r2SCAN on HSE06 geometries predicts that a hydrogen–aluminum defect pair (H_i–Al_Ge) in quartz-type germanium dioxide (charge +1, spin 1/2, about C1 symmetry, nucleus: O with 1 Al at 1.70 Å and 1 Ge at 1.73 Å, 2.7 Å from the atom with the most spin) (remark: HSE06, which gave the structure, may spread the hole too far; in a test radical the isotropic part was over 25% off the all-electron value) has a Fermi contact hyperfine coupling a_iso of ¹⁷O of -22.7 MHz and a ¹⁷O dipolar hyperfine coupling T (A∥ = a_iso + 2T) of -27.3 MHz.